Simulation summary

elementary step CHCHCHCCHCHO* + O* → CHCHCHCCHCO* + OH* on Ir(111) by harmonic transition-state theory on RPBE//rev-vdW-DF2 => log10 of the forward rate constant in s⁻¹ (200 °C, per site at unit coverages) -5.0, log10 of the forward rate constant in s⁻¹ (300 °C, per site at unit coverages) -1.9, log10 of the forward rate constant in s⁻¹ (400 °C, per site at unit coverages) 0.4, log10 of the backward rate constant in s⁻¹ (300 °C, per site at unit coverages) -3.4